Computed values

We ran MVS on GaIrRhTi in I4̄m2, tetragonal and found that its DOS within ~0.4 eV of E_F is 0.291 states/eV per atom.
When In at the Mg position (6-fold site) in majindeite (Mg₂Mo₃O₈) (1-in-4 replacement) is calculated with PBEsol (remark: doubtful: a label or description may not fit the structure that was computed), the DOS within ~0.4 eV of E_F is 0.184 states/eV per atom.
When the neutral Al vacancy (next to 6 Al and 6 Mo) in Al₂C₄Mo₃Nb₃ in P3m1, trigonal (48 atoms per supercell) is calculated with PBEsol, the DOS within ~0.4 eV of E_F is 0.470 states/eV per atom.
We ran vdW-DF2 on CuRu₆Ta₅ in Immm, orthorhombic and found that its DOS within ~0.4 eV of E_F is 0.760 states/eV per atom.
We ran r2SCAN on AgPd3Zn2Si4 in C2 and found that its DOS within ~0.4 eV of E_F is 0.270 states/eV per atom, its Voigt–Reuss–Hill shear modulus is 42.39 GPa, its isotropic Young's modulus in the Voigt–Reuss–Hill (VRH) scheme is 113.6 GPa, its mixing energy relative to Pd₂ZnSi₂ and Ag₂ZnSi₂ in the C2/m structure is -5.558 meV/atom, its Hill-averaged Poisson ratio is 0.340 and its isotropic aggregate V_P is 5.077 km/s.
We ran optB88-vdW on Ag₄Ba₂GeSn₃ in Amm2, orthorhombic and found that its DOS within ~0.4 eV of E_F is 0.392 states/eV per atom.
When CeMnSi in P4/nmm, tetragonal is calculated with HSE06, the DOS within ~0.4 eV of E_F is 0.751 states/eV per atom.
When Al₅Ba₅Si in P6̄m2, hexagonal is calculated with HSE06 (remark: doubtful), the DOS within ~0.4 eV of E_F is 0.308 states/eV per atom.
We ran r2SCAN on Ag₄BaCa₂La in R3̄m, rhombohedral and found that its DOS within ~0.4 eV of E_F is 0.684 states/eV per atom.
We ran r2SCAN on In at the Sn position (next to 2 Ge, 1 Si and 1 Sn) in Ge₄Si₅Sn₃ in Cm, monoclinic (1-in-6 replacement) and found that its DOS within ~0.4 eV of E_F is 0.101 states/eV per atom.
We ran r2SCAN on AuBa₈In₂ in C2/m, monoclinic and found that its DOS within ~0.4 eV of E_F is 0.917 states/eV per atom.
When Al at the Sn position in D019 SnTi₃ (1-in-6 replacement) is calculated with PBEsol, the DOS within ~0.4 eV of E_F is 1.159 states/eV per atom.
We ran GFN1-xTB (tight binding) on Mo₂Se₆Ti in P3m1, trigonal (remark: doubtful: it relaxed to a cell whose proportions differ from the given one's by over 8%) and found that its DOS within ~0.4 eV of E_F is 0.470 states/eV per atom.
We ran vdW-DF2 on BiPd₆Zr in P4/mmm, tetragonal and found that its DOS within ~0.4 eV of E_F is 0.446 states/eV per atom.
We ran r2SCAN on Mo at the Fe position in Al₅FeSc in P4/mmm, tetragonal (1-in-4 replacement) and found that its DOS within ~0.4 eV of E_F is 0.445 states/eV per atom.
We ran r2SCAN on Ba4AgZn in P4/mmm and found that its DOS within ~0.4 eV of E_F is 0.985 states/eV per atom.
When the neutral Hf vacancy (next to 2 S and 4 Se) in Hf₄SSe₄Te₃ in P1, triclinic (24 atoms per supercell) is calculated with HSE06+D3(BJ) (remark: doubtful: the cell, or its vacuum, may be too small for this result), the DOS within ~0.4 eV of E_F is 0.255 states/eV per atom.
We ran HSE06 on RhPtCu6 in P4/mmm and found that its DOS within ~0.4 eV of E_F is 0.402 states/eV per atom.
When Pb at the Zr position in 1T-Te₂Zr (11.1% Pb doping) is calculated with HSE12s, the DOS within ~0.4 eV of E_F is 0.284 states/eV per atom.
When B₄Ir₄La in P4₂/n, tetragonal is calculated with MS0, the DOS within ~0.4 eV of E_F is 0.316 states/eV per atom.
We ran HSEsol on a neutral Pt vacancy (4-fold site) in Sr2Pt3PdAl4 in P-4m2 (30-atom cell) and found that its DOS within ~0.4 eV of E_F is 0.389 states/eV per atom.
When Mg substituting for Cu in Ag2CuAlSe4 in I-4 (1 in 4) is calculated with r2SCAN, the DOS within ~0.4 eV of E_F is 0.585 states/eV per atom.
When Zr substituting for Hf (site 2 of 3) in Hf3Ti4C2N5 in R3m (16.7% Zr) is calculated with r2SCAN, the DOS within ~0.4 eV of E_F is 0.329 states/eV per atom.
When the neutral Ti vacancy in Mn₄MoTi in F4̄3m, cubic (24 atoms per supercell) is calculated with HISS, the DOS within ~0.4 eV of E_F is 0.727 states/eV per atom.